CrB$_{2}$ (No. 166) was studied in r2SCAN meta-GGA, where its near-Fermi-level density of states (DOS, window half-width ≈ 0.2 eV) equals 0.369 states/eV per atom.